Computed values

Formula; Space group; Theory; Result
Ba₂Co(BO₃)₂; C2/m; r2SCAN+U shifted to the HSE06 gap; "direct optical absorption onset E_onset at 1 μm⁻¹ 5.39 eV; calculated energy difference ΔE (absorption onset minus band gap) 0.70 eV; direct optical absorption onset E_onset at 10 μm⁻¹ 5.93 eV; α_dir(589 nm) 0.00 per μm; ideal PCE at 0.5 μm absorber thickness (direct transitions only) 0.0 %"
Tl₂Pt(CN)₄; P2₁/c; r2SCAN shifted to the HSE06 gap; "index of refraction for 589 nm light polarized perpendicular to the bc-plane 2.07; nc(589 nm) 2.11; refractive index nb at 589 nm 2.18"
Hf3Co2Zn3; P-62m; r2SCAN; "wavelength of the reflectance dip 400 nm; reflectance at the local minimum of the reflection spectrum 48 %"
YbHf₂H₇; I4mm; r2SCAN; electronic density of states at the Fermi level N(EF) 0.066 per eV per atom
Sc₆Ag₅Au; Cmmm; r2SCAN; product of resistivity and electron mean free path along the least favourable axis 13.0 ×10⁻¹⁶ Ω m²
RbNa₂BS₃; Pmmn; r2SCAN+rVV10; energy separation between the two highest valence bands 0.03 eV
ScCrBr6; P-31c; HSE06; largest absolute integrated magnetization in any Cr atomic sphere 2.92 μ_B
Cs₂Mo₇O₂₂; C2/c; r2SCAN + SOC; "VB spin splitting 0.00 meV; valence-band spin-splitting coefficient α 0.00 eV Å; conduction-band spin splitting 0.00 meV; SOC-induced spin-splitting parameter α (conduction band) 0.00 eV Å"